DFT results

Calculations on a (110) slab of tantalum ruthenium silicide TaRu₃Si₂ (P4/mmm) (8.2 Å slab) with r²SCAN yield a surface energy of 2.24 J m-2.
With r2SCAN+rVV10, we obtain for a (001) slab of Pt₄Ag intermetallic (C2/m) (17.9 Å slab) (remark: doubtful: it includes the strain energy of another functional's geometry) a surface energy of 2.45 J m-2.